First-principles data

According to r²SCAN+U shifted to the HSE06 gap, Ca6Ni5O15 (space group #4) has a refractive index n along [010] at λ = 589 nm of 2.40, a refractive index at 589 nm for light polarized at 43° to a of 2.41 and a principal refractive index at 589 nm (axis inclined 38° to c) of 2.69.

At the r²SCAN level, Sn2V (space group #70) shows an avg. Bader vol. (V) of 12.8 Å^3 and an avg. Bader vol. (Sn) of 24.7 Å^3.

At the r²SCAN level, K2O5Zr2 (space group #52) shows a calculated Eg^dir of 4.53 eV.

According to r²SCAN, CuLuRbS3 (space group #63) has a Lu NQCC (absolute value) of 715 MHz, a highest NQR transition frequency for Lu of 151 MHz, a principal component of the electric field gradient at the copper site of 4.32 ×10²¹ V/m², a copper electric field gradient (EFG) asymmetry parameter of 0.82, a Cu NQCC (absolute value) of 23.0 MHz and a highest NQR transition frequency for Cu of 12.7 MHz.